Calculated properties

ZrMo3S4Se2Te2 (P1)
functional: MS0
remark: doubtful: it includes the strain energy of another functional's geometry
energy of mixing from Mo2S2SeTe and Zr2S2SeTe in the Cm structure: 80.19 meV/atom